Relaxed structures from a DFT study of these cases:
- an O vacancy with added F near the interface of SiO2 on the polar faces of GaN
- an O vacancy near the interface of SiO2 on the polar faces of GaN

They can include metastable forms and reference structures, such as a clean host or a free molecule. Learned potentials proposed many of the starting structures, and made any amorphous part.

A periodic cell (FGa79H6N75O72Si33, charge -1), relaxed in r2SCAN:
266
Lattice="11.4786 0 0 -0.4415 11.4701 0 0.483 -0.349 25.1699" pbc="T T T"
N 2.272 8.868 0.4
N 8.462 7.237 0.516
N 4.575 11.119 0.618
N 9.394 4.212 0.706
N 6.247 4.903 0.725
N 0.127 6.509 0.726
N 5.375 7.995 0.683
N 10.7 9.596 0.84
N 7.706 10.37 0.838
N 1.879 0.487 0.862
N 10.305 1.209 0.917
N 7.192 1.941 0.896
N 1.009 3.487 0.865
N 3.211 5.785 0.947
N 4.104 2.745 0.99
Ga 4.056 9.337 1.197
Ga 8.006 5.455 1.252
Ga 1.907 7.049 1.265
Ga 10.259 7.756 1.255
Ga 7.158 8.555 1.307
Ga 1.022 10.11 1.333
Ga 6.743 0.13 1.381
Ga 3.713 0.91 1.362
Ga 8.969 2.461 1.434
Ga 2.771 4.064 1.429
Ga 11.137 4.771 1.366
Ga 4.952 6.195 1.377
Ga 0.556 1.734 1.519
Ga 5.874 3.217 1.513
Ga 9.436 10.909 1.497
N 4.076 9.325 3.219
N 6.742 0.134 3.346
N 3.671 0.9 3.345
N 11.142 4.741 3.332
N 8.057 5.507 3.255
N 1.862 7.087 3.301
N 10.237 7.793 3.252
N 7.176 8.555 3.273
N 1.011 10.093 3.291
N 0.568 1.69 3.438
N 8.942 2.453 3.392
N 5.865 3.206 3.439
N 2.752 3.964 3.404
N 5.011 6.269 3.357
N 9.404 10.86 3.424
Ga 3.206 5.785 3.891
Ga 0.109 6.543 3.916
Ga 8.491 7.276 3.925
Ga 5.403 8.057 3.921
Ga 2.336 8.83 3.943
Ga 10.731 9.553 3.946
Ga 1.904 0.395 3.97
Ga 10.275 1.184 4.027
Ga 7.179 1.915 4.005
Ga 4.076 2.695 4.003
Ga 0.996 3.49 4.007
Ga 9.371 4.258 3.959
Ga 6.315 5.01 3.988
Ga 7.622 10.325 3.965
Ga 4.533 11.083 3.954
N 1.887 0.389 5.93
N 7.168 1.918 5.949
N 0.984 3.467 5.947
N 9.363 4.25 5.92
N 6.304 5.002 5.944
N 3.22 5.769 5.885
N 0.11 6.528 5.898
N 8.494 7.284 5.902
N 5.418 8.062 5.907
N 2.343 8.843 5.913
N 10.739 9.564 5.907
N 7.627 10.328 5.93
N 4.539 11.094 5.929
N 10.276 1.168 5.98
N 4.076 2.695 5.965
Ga 8.931 2.458 6.538
Ga 2.747 4.005 6.542
Ga 11.138 4.737 6.535
Ga 1.902 7.039 6.492
Ga 10.259 7.796 6.537
Ga 9.405 10.824 6.545
Ga 6.748 0.132 6.566
Ga 3.647 0.898 6.555
Ga 0.586 1.679 6.568
Ga 5.853 3.218 6.558
Ga 8.048 5.515 6.592
Ga 4.971 6.275 6.554
Ga 7.178 8.551 6.568
Ga 4.105 9.317 6.576
Ga 1.007 10.088 6.577
N 1.923 7.043 8.433
N 6.759 0.135 8.531
N 3.638 0.898 8.515
N 0.6 1.665 8.533
N 8.915 2.451 8.472
N 5.84 3.223 8.512
N 2.714 4.008 8.497
N 11.133 4.713 8.486
N 4.983 6.27 8.534
N 10.254 7.798 8.498
N 7.192 8.555 8.542
N 9.426 10.81 8.502
N 8.03 5.508 8.564
N 4.121 9.314 8.559
N 1.008 10.091 8.562
Ga 10.261 1.171 9.018
Ga 0.154 6.52 8.997
Ga 7.159 1.944 9.135
Ga 4.043 2.727 9.063
Ga 9.366 4.217 9.133
Ga 2.327 8.79 9.139
Ga 4.54 11.129 9.128
Ga 1.902 0.393 9.227
Ga 0.974 3.46 9.18
Ga 6.258 4.982 9.232
Ga 3.209 5.77 9.169
Ga 8.505 7.282 9.2
Ga 5.454 8.021 9.202
Ga 10.739 9.542 9.207
Ga 7.667 10.338 9.171
N 10.228 1.179 10.901
N 0.218 6.518 10.868
N 3.982 2.754 10.953
N 7.12 1.948 11.089
N 9.351 4.198 11.076
N 3.221 5.762 11.098
N 2.366 8.793 11.095
N 7.734 10.361 11.124
N 4.53 11.145 11.117
N 0.899 3.428 11.213
N 8.504 7.265 11.184
N 5.48 8.044 11.232
N 1.924 0.401 11.295
N 6.211 4.948 11.252
N 10.786 9.482 11.254
Ga 4.122 9.333 11.476
Ga 11.101 4.837 11.602
Ga 6.792 0.152 11.709
Ga 3.743 1.041 11.744
Ga 0.433 1.573 11.696
Ga 8.916 2.409 11.673
Ga 5.715 3.113 11.724
Ga 10.345 7.592 11.666
Ga 9.532 10.901 11.683
Ga 2.715 3.998 11.793
Ga 8.011 5.443 11.767
Ga 1.889 6.993 11.785
Ga 4.909 6.259 11.95
Ga 7.264 8.612 11.891
Ga 1.091 10.028 11.921
O 10.632 6.025 13.063
O 10.947 0.305 13.195
O 4.874 2.018 13.212
H 2.732 3.946 13.319
H 1.678 6.92 13.294
O 8.93 1.978 13.438
O 6.641 -0.166 13.454
O 8.174 5.303 13.56
O 7.396 8.93 13.689
O 1.474 9.762 13.668
O 4.8 6.34 13.779
Si 9.598 5.568 14.242
Si 9.816 0.913 14.258
Si 7.066 10.348 14.411
Si 4.956 2.397 14.814
O 8.489 11.111 14.766
O 6.066 3.603 14.866
O 3.18 8.063 14.893
Si 2.388 9.473 14.948
O 10.114 4.234 14.972
O 3.538 10.63 14.992
Si 3.944 6.654 15.112
O 3.506 2.896 15.329
O 2.828 5.474 15.346
O 9.626 6.817 15.276
O 10.579 1.665 15.47
O 0.97 3.499 15.652
O 6.098 10.224 15.722
O 5.418 1.18 15.766
Si 10.886 3.193 15.932
Si 2.485 4.002 15.928
O 7.384 5.81 16.029
Si 4.734 11.057 16.007
Si 6.783 4.286 16.155
O 1.53 9.514 16.305
Si 8.523 6.924 16.442
O 4.822 6.78 16.51
O 7.903 3.264 16.705
O 8.184 8.501 16.66
O 10.499 9.855 16.855
O 5.619 4.42 17.281
O 10.351 3.332 17.474
O 2.587 4.051 17.517
Si 0.488 9.545 17.511
Si 9.02 9.631 17.49
O 4.245 10.755 17.519
O 8.108 10.955 17.684
Si 5.272 5.916 17.832
O 9.117 6.449 17.869
Si 8.819 3.181 18.05
O 0.489 8.107 18.279
O 0.927 10.737 18.539
O 6.599 6.404 18.675
O 8.567 1.798 18.829
O 4.033 5.802 18.845
Si 2.741 4.827 18.911
Si 8.014 0.291 19.004
O 9.376 9.176 19.01
Si 4.885 -0.239 19.059
O 8.355 4.343 19.09
Si 8.133 5.954 19.066
O 6.427 0.224 19.173
O 1.441 5.749 19.197
O 4.001 1.102 19.296
Si 0.974 7.252 19.577
O 2.929 3.619 19.948
Si 1.217 -0.18 20.066
O 4.042 9.988 20.052
O 2.249 8.024 20.184
O 1.662 1.363 20.282
Si 3.145 2.062 20.297
O 8.168 11.063 20.345
Si 9.447 10.082 20.363
O 8.598 6.61 20.456
O 10.712 11.078 20.475
O 11.227 7.095 20.644
Si 2.86 9.302 20.958
O 1.697 10.422 21.062
Si 9.774 7.34 21.308
O 9.501 8.931 21.474
F 4.172 6.313 21.593
O 3.975 2.17 21.67
O 5.312 0.028 22.391
O 3.145 8.793 22.492
Si 4.845 1.495 22.843
O 9.663 6.746 22.827
Si 4.085 5.867 23.134
O 5.005 4.567 23.269
O 2.534 5.601 23.443
O 5.58 8.87 23.455
O 6.042 2.289 23.592
O 9.831 2.274 23.598
O 8.419 4.438 23.635
O 11.173 4.611 23.587
O 0.883 7.815 23.591
O 7.007 6.551 23.672
O 7.738 -0.284 23.781
O 1.117 1.25 23.75
O 8.307 8.651 23.802
Si 2.161 8.753 23.804
O 1.655 10.292 23.83
Ga 5.562 10.624 23.801
O 9.886 10.688 23.813
Ga 6.611 4.093 23.928
Ga 0.833 5.994 23.934
Si 8.534 7.069 23.948
O 3.692 1.109 23.982
Si 9.853 3.81 24.049
Ga 10.857 0.916 24.119
Si 5.625 7.413 24.068
Si 8.43 10.177 24.237
Si 2.313 0.347 24.28
H 7.629 1.578 25.04
H 1.489 3.066 25.014
H 11.131 9.34 24.991
H 4.66 2.435 25.146

A periodic cell (FGa79H6N75O72Si33, charge +1), relaxed in r2SCAN:
266
Lattice="11.4786 0 0 -0.4415 11.4701 0 0.483 -0.349 25.1699" pbc="T T T"
N 2.334 8.836 0.414
N 8.505 7.082 0.474
N 5.548 8.035 0.632
N 4.593 11.117 0.595
N 9.43 4.14 0.735
N 6.29 4.856 0.721
N 3.271 5.75 0.671
N 0.164 6.45 0.716
N 1.897 0.454 0.82
N 1.044 3.454 0.842
N 10.729 9.529 0.807
N 10.324 1.155 0.873
N 7.218 1.905 0.895
N 7.75 10.328 0.861
N 4.129 2.708 0.95
Ga 10.296 7.696 1.245
Ga 4.117 9.322 1.161
Ga 5.053 6.232 1.31
Ga 1.914 7.07 1.271
Ga 1.056 10.074 1.299
Ga 6.764 0.09 1.393
Ga 3.715 0.869 1.364
Ga 2.796 3.995 1.429
Ga 11.178 4.721 1.401
Ga 8.057 5.374 1.361
Ga 7.316 8.501 1.369
Ga 0.576 1.687 1.485
Ga 8.999 2.38 1.464
Ga 5.894 3.156 1.524
Ga 9.487 10.861 1.494
N 1.927 7.031 3.238
N 10.277 7.748 3.231
N 4.128 9.292 3.178
N 6.774 0.099 3.341
N 3.695 0.874 3.327
N 11.173 4.705 3.334
N 8.085 5.462 3.292
N 5.022 6.247 3.259
N 7.243 8.506 3.294
N 1.047 10.053 3.26
N 0.601 1.663 3.402
N 8.975 2.411 3.396
N 5.89 3.175 3.427
N 2.795 3.97 3.353
N 9.448 10.825 3.41
Ga 3.252 5.762 3.938
Ga 0.152 6.507 3.917
Ga 5.444 8.034 3.914
Ga 2.382 8.805 3.917
Ga 10.772 9.518 3.947
Ga 1.926 0.358 3.965
Ga 10.317 1.145 4.039
Ga 7.208 1.88 4.02
Ga 4.103 2.663 4.005
Ga 1.031 3.453 4.003
Ga 9.409 4.205 3.995
Ga 6.323 4.981 3.991
Ga 8.549 7.235 3.97
Ga 7.666 10.301 3.981
Ga 4.562 11.054 3.953
N 1.912 0.363 5.912
N 7.193 1.898 5.947
N 4.097 2.676 5.946
N 1.021 3.443 5.926
N 9.394 4.222 5.928
N 6.322 4.986 5.926
N 3.256 5.749 5.88
N 0.151 6.504 5.877
N 8.532 7.253 5.914
N 5.45 8.032 5.881
N 2.374 8.812 5.877
N 10.77 9.535 5.895
N 7.658 10.305 5.926
N 4.565 11.07 5.912
N 10.308 1.144 5.974
Ga 11.173 4.713 6.545
Ga 1.932 7.023 6.505
Ga 6.773 0.108 6.574
Ga 3.67 0.873 6.556
Ga 0.617 1.655 6.579
Ga 8.959 2.429 6.555
Ga 5.875 3.199 6.565
Ga 2.773 3.981 6.56
Ga 8.072 5.487 6.608
Ga 5.005 6.259 6.58
Ga 10.297 7.772 6.552
Ga 7.209 8.529 6.577
Ga 4.134 9.292 6.572
Ga 1.038 10.061 6.578
Ga 9.438 10.798 6.557
N 1.946 7.029 8.43
N 6.78 0.12 8.525
N 3.659 0.884 8.503
N 0.624 1.652 8.529
N 8.938 2.435 8.475
N 5.86 3.213 8.505
N 2.735 3.996 8.496
N 11.159 4.698 8.483
N 5.006 6.258 8.536
N 10.282 7.779 8.497
N 7.214 8.539 8.536
N 4.145 9.297 8.54
N 9.453 10.792 8.5
N 8.048 5.489 8.564
N 1.034 10.074 8.551
Ga 10.286 1.155 9.03
Ga 0.179 6.504 9.014
Ga 7.178 1.93 9.141
Ga 4.064 2.711 9.068
Ga 9.389 4.203 9.146
Ga 2.354 8.778 9.148
Ga 4.559 11.114 9.13
Ga 1.924 0.379 9.236
Ga 0.994 3.444 9.2
Ga 3.231 5.757 9.185
Ga 8.528 7.267 9.208
Ga 5.476 8.012 9.215
Ga 10.764 9.525 9.219
Ga 7.691 10.323 9.177
Ga 6.277 4.968 9.253
N 10.244 1.172 10.904
N 3.996 2.746 10.948
N 0.237 6.508 10.878
N 7.133 1.945 11.085
N 9.367 4.195 11.084
N 3.238 5.755 11.104
N 2.388 8.786 11.095
N 7.752 10.355 11.122
N 4.544 11.14 11.108
N 0.911 3.42 11.222
N 8.521 7.259 11.18
N 5.497 8.041 11.229
N 10.8 9.475 11.25
N 1.939 0.394 11.289
N 6.221 4.947 11.264
Ga 4.142 9.331 11.494
Ga 11.115 4.834 11.626
Ga 6.81 0.147 11.705
Ga 3.759 1.037 11.748
Ga 0.444 1.561 11.718
Ga 8.93 2.403 11.677
Ga 5.727 3.108 11.734
Ga 10.36 7.583 11.685
Ga 9.548 10.895 11.695
Ga 2.732 3.989 11.8
Ga 8.024 5.441 11.78
Ga 1.908 6.988 11.797
Ga 7.282 8.606 11.896
Ga 1.104 10.021 11.917
Ga 4.918 6.263 11.973
O 10.627 6.049 13.071
O 10.953 0.314 13.204
O 4.883 2.044 13.21
H 2.757 3.936 13.324
H 1.697 6.924 13.305
O 6.635 -0.184 13.441
O 8.926 1.975 13.438
O 8.17 5.329 13.573
O 7.412 8.925 13.689
O 1.447 9.753 13.663
O 4.771 6.429 13.793
Si 9.812 0.917 14.268
Si 9.594 5.589 14.259
Si 7.065 10.343 14.408
Si 4.95 2.43 14.815
O 8.482 11.114 14.765
O 6.035 3.657 14.879
O 3.536 10.648 14.936
O 10.12 4.246 14.961
O 3.104 8.083 14.979
Si 2.357 9.516 14.956
Si 3.904 6.686 15.135
O 3.496 2.901 15.344
O 2.811 5.477 15.316
O 9.615 6.827 15.305
O 10.562 1.676 15.483
O 5.439 1.201 15.732
O 0.964 3.498 15.671
O 6.081 10.225 15.707
Si 10.876 3.205 15.936
Si 2.475 4.018 15.926
Si 4.726 11.084 15.957
O 7.35 5.853 16.052
Si 6.751 4.327 16.175
O 1.489 9.67 16.301
O 4.765 6.788 16.548
Si 8.498 6.956 16.455
O 7.88 3.307 16.71
O 8.152 8.532 16.666
O 10.431 9.93 16.845
O 5.597 4.446 17.315
O 10.333 3.365 17.475
O 2.587 4.117 17.515
Si 0.426 9.645 17.486
Si 8.963 9.68 17.491
O 4.202 10.828 17.467
O 8.024 10.984 17.689
Si 5.233 5.936 17.867
O 9.082 6.501 17.898
Si 8.802 3.217 18.048
O 0.447 8.19 18.228
O 0.815 10.819 18.555
O 6.561 6.428 18.716
O 8.555 1.835 18.832
Si 2.683 4.895 18.907
O 4.013 5.83 18.92
Si 4.814 -0.12 18.987
Si 7.942 0.351 18.989
O 9.335 9.237 19.02
O 6.349 0.356 19.144
O 8.339 4.373 19.102
Si 8.098 5.978 19.076
O 3.901 1.205 19.228
O 1.39 5.838 19.171
Si 0.924 7.347 19.526
O 2.804 3.697 19.97
O 3.965 10.117 19.986
Si 1.114 -0.11 20.08
O 2.209 8.104 20.144
O 1.575 1.428 20.301
Si 3.051 2.135 20.258
O 8.064 11.108 20.343
Si 9.351 10.14 20.373
O 8.557 6.612 20.494
O 10.621 11.128 20.54
O 11.176 7.235 20.611
Si 2.803 9.412 20.881
O 1.615 10.494 21.063
Si 9.721 7.418 21.282
O 9.345 8.981 21.5
O 3.933 2.225 21.619
O 5.355 0.089 22.321
O 3.186 8.92 22.382
Si 4.796 1.52 22.759
O 9.7 6.821 22.824
O 4.961 4.691 23.39
O 5.43 8.909 23.443
O 5.999 2.343 23.522
O 11.087 4.591 23.538
O 1.133 7.614 23.499
O 9.73 2.23 23.634
O 2.294 4.869 23.592
O 6.992 6.459 23.574
O 1.064 1.124 23.7
O 8.507 4.626 23.734
F 3.88 6.924 23.712
Si 2.309 8.675 23.735
O 7.712 -0.277 23.837
O 9.825 10.567 23.789
Ga 5.511 10.701 23.772
O 3.661 1.07 23.903
Ga 0.81 5.878 23.936
Si 8.616 6.361 23.908
O 7.95 8.586 23.897
O 1.661 10.173 23.868
Ga 6.529 4.066 23.993
Ga 10.802 0.819 24.076
Si 9.901 3.732 24.125
Si 3.715 5.36 24.066
Si 6.437 7.913 24.095
Si 2.298 0.264 24.229
Si 8.366 10.129 24.262
H 7.68 1.519 25.04
H 1.535 3.08 24.987
H 11.155 9.288 24.959
H 4.68 2.353 25.105

A periodic cell (FGa79H6N75O72Si33, charge -1), relaxed in r2SCAN:
266
Lattice="11.4786 0 0 -0.4415 11.4701 0 0.483 -0.349 25.1699" pbc="T T T"
N 2.37 8.857 0.417
N 8.552 7.179 0.529
N 4.615 11.169 0.603
N 5.584 8.111 0.681
N 9.525 4.192 0.823
N 3.322 5.813 0.756
N 0.214 6.484 0.774
N 10.756 9.575 0.837
N 1.899 0.462 0.852
N 10.356 1.202 0.918
N 7.263 1.977 0.888
N 4.201 2.769 0.885
N 1.116 3.487 0.886
N 7.765 10.415 0.88
N 6.412 5.024 1.045
Ga 4.159 9.373 1.155
Ga 3.749 0.95 1.297
Ga 5.13 6.292 1.34
Ga 1.97 7.097 1.294
Ga 10.326 7.733 1.25
Ga 1.09 10.089 1.323
Ga 6.779 0.18 1.384
Ga 5.962 3.299 1.429
Ga 2.886 4.04 1.436
Ga 8.146 5.453 1.428
Ga 7.355 8.562 1.375
Ga 0.61 1.73 1.506
Ga 9.031 2.448 1.488
Ga 11.252 4.753 1.455
Ga 9.507 10.91 1.507
N 4.164 9.356 3.197
N 3.73 0.935 3.304
N 5.043 6.339 3.338
N 1.966 7.086 3.276
N 10.33 7.807 3.262
N 7.292 8.569 3.322
N 1.091 10.096 3.289
N 6.815 0.159 3.351
N 0.644 1.712 3.432
N 9.024 2.462 3.434
N 5.936 3.208 3.417
N 2.854 4.016 3.376
N 11.244 4.749 3.395
N 8.197 5.533 3.394
N 9.491 10.875 3.435
Ga 6.379 5.034 3.908
Ga 3.301 5.818 3.948
Ga 0.199 6.563 3.93
Ga 5.488 8.101 3.926
Ga 2.433 8.851 3.928
Ga 4.598 11.12 3.929
Ga 1.979 0.41 3.953
Ga 10.358 1.195 4.048
Ga 7.243 1.944 4.014
Ga 4.174 2.713 3.983
Ga 1.1 3.497 4.019
Ga 9.472 4.253 4.031
Ga 8.602 7.302 3.999
Ga 10.814 9.567 3.956
Ga 7.702 10.359 3.981
N 1.96 0.411 5.922
N 4.152 2.723 5.949
N 6.374 5.034 5.913
N 3.297 5.799 5.906
N 0.197 6.555 5.907
N 5.501 8.095 5.91
N 2.422 8.859 5.899
N 10.814 9.586 5.919
N 7.706 10.36 5.943
N 4.61 11.122 5.912
N 10.36 1.189 5.999
N 7.249 1.946 5.963
N 1.074 3.486 5.958
N 9.451 4.257 5.977
N 8.58 7.313 5.956
Ga 3.722 0.927 6.536
Ga 5.932 3.256 6.543
Ga 2.836 4.028 6.546
Ga 11.224 4.765 6.55
Ga 1.978 7.07 6.514
Ga 6.818 0.162 6.564
Ga 0.664 1.697 6.582
Ga 9.009 2.467 6.573
Ga 8.114 5.53 6.597
Ga 5.063 6.304 6.553
Ga 10.344 7.821 6.564
Ga 7.255 8.584 6.586
Ga 4.182 9.345 6.569
Ga 1.087 10.108 6.57
Ga 9.482 10.849 6.564
N 1.99 7.074 8.45
N 6.828 0.162 8.527
N 3.71 0.931 8.494
N 8.993 2.463 8.512
N 5.917 3.254 8.505
N 2.802 4.046 8.489
N 11.202 4.752 8.497
N 5.061 6.303 8.532
N 10.327 7.823 8.514
N 4.189 9.34 8.549
N 9.496 10.842 8.521
N 0.672 1.699 8.562
N 8.1 5.525 8.58
N 7.261 8.583 8.555
N 1.08 10.113 8.555
Ga 4.122 2.755 9.05
Ga 0.222 6.555 9.028
Ga 10.332 1.187 9.069
Ga 7.222 1.966 9.144
Ga 4.608 11.156 9.112
Ga 1.989 0.408 9.202
Ga 1.06 3.522 9.15
Ga 9.437 4.236 9.157
Ga 6.324 5.011 9.241
Ga 3.291 5.808 9.17
Ga 8.574 7.306 9.207
Ga 5.521 8.053 9.21
Ga 2.403 8.822 9.15
Ga 10.805 9.569 9.216
Ga 7.73 10.365 9.182
N 4.047 2.784 10.934
N 0.273 6.553 10.901
N 10.331 1.195 10.981
N 7.18 1.968 11.1
N 9.417 4.206 11.109
N 3.293 5.807 11.092
N 2.433 8.83 11.106
N 7.783 10.387 11.125
N 4.581 11.183 11.076
N 0.991 3.521 11.171
N 8.563 7.287 11.19
N 5.534 8.075 11.239
N 10.835 9.502 11.218
N 1.996 0.426 11.3
N 6.261 4.981 11.265
Ga 0.582 1.69 11.511
Ga 4.191 9.381 11.489
Ga 11.154 4.883 11.635
Ga 6.841 0.169 11.714
Ga 3.816 1.072 11.741
Ga 8.977 2.414 11.726
Ga 5.774 3.14 11.717
Ga 10.396 7.633 11.683
Ga 9.569 10.887 11.745
Ga 2.807 4.048 11.777
Ga 8.066 5.468 11.772
Ga 1.957 7.027 11.797
Ga 7.317 8.636 11.894
Ga 1.113 10.043 11.906
Ga 4.961 6.301 11.98
O 10.652 6.045 13.109
O 4.873 2.016 13.195
H 2.814 3.959 13.299
H 1.757 6.885 13.299
O 10.702 -0.027 13.369
O 8.844 1.867 13.449
O 6.074 11.151 13.4
O 8.176 5.327 13.566
O 1.343 9.619 13.64
O 7.445 8.909 13.697
O 4.758 6.415 13.806
Si 9.669 0.788 14.332
Si 9.598 5.557 14.268
Si 6.946 10.272 14.433
Si 4.904 2.368 14.805
O 5.993 3.586 14.888
O 10.088 4.175 14.93
Si 2.247 9.429 14.943
O 3.366 10.623 14.916
O 3.074 8.039 15.013
O 8.216 11.153 14.97
Si 3.874 6.637 15.145
O 3.451 2.846 15.334
O 2.777 5.42 15.289
O 9.591 6.748 15.365
O 10.503 1.598 15.468
O 0.919 3.423 15.641
O 5.368 1.108 15.694
O 5.884 10.064 15.654
Si 10.827 3.123 15.911
Si 2.423 3.966 15.908
Si 4.589 11.001 15.922
O 7.303 5.761 16.054
Si 6.703 4.244 16.194
O 1.343 9.54 16.264
Si 8.438 6.864 16.485
O 4.717 6.7 16.57
O 7.832 3.218 16.707
O 8.027 8.427 16.662
O 10.289 9.823 16.826
O 5.542 4.358 17.326
O 4.087 10.751 17.43
O 10.287 3.285 17.451
O 2.509 4.09 17.494
Si 0.284 9.507 17.456
Si 8.821 9.588 17.485
O 7.86 10.874 17.689
Si 5.18 5.845 17.896
O 9.009 6.429 17.933
Si 8.76 3.128 18.043
O 0.314 8.052 18.188
O 0.694 10.665 18.52
O 6.507 6.328 18.738
O 8.499 1.732 18.798
Si 4.691 -0.177 18.944
Si 2.603 4.83 18.911
O 3.947 5.744 18.933
Si 7.818 0.279 18.979
O 9.198 9.151 19.009
O 6.221 0.331 19.109
O 3.75 1.137 19.12
O 8.315 4.282 19.093
Si 8.045 5.883 19.128
O 1.321 5.777 19.195
Si 0.826 7.286 19.529
O 2.704 3.601 19.938
O 3.854 10.054 19.925
Si 0.978 -0.213 20.022
O 1.36 1.356 20.095
O 2.097 8.095 20.093
Si 2.852 2.014 20.16
O 7.927 11.026 20.33
Si 9.214 10.055 20.361
O 8.518 6.524 20.528
O 10.494 11.029 20.492
O 11.098 7.203 20.625
Si 2.715 9.376 20.875
O 1.531 10.48 21.032
Si 9.652 7.36 21.339
O 9.23 8.921 21.495
O 3.579 1.919 21.577
Ga 6.183 3.842 22.245
O 5.019 -0.242 22.281
O 3.111 8.821 22.345
Si 4.592 1.266 22.636
O 9.686 6.845 22.883
O 5.864 2.077 23.092
O 5.382 8.914 23.509
O 11.251 4.5 23.591
O 7.013 6.52 23.616
O 1.137 7.589 23.556
O 1.046 1.107 23.71
O 9.74 2.284 23.717
O 5.037 4.369 23.748
O 2.396 4.888 23.659
F 4.1 6.807 23.685
O 7.67 -0.216 23.813
Si 2.303 8.662 23.754
O 9.795 10.636 23.792
Ga 5.486 10.72 23.752
O 8.667 4.704 23.887
O 7.918 8.688 23.921
O 1.64 10.151 23.871
O 3.619 1.008 23.957
Ga 0.893 5.843 23.997
Si 8.603 6.322 23.976
Ga 10.788 0.873 24.121
Si 3.853 5.279 24.147
Si 6.445 7.944 24.126
Si 9.966 3.791 24.2
Si 2.253 0.235 24.265
Si 8.335 10.208 24.275
H 7.753 1.626 25.031
H 4.763 2.512 25.035
H 1.594 3.134 25.03
H 11.181 9.327 24.989
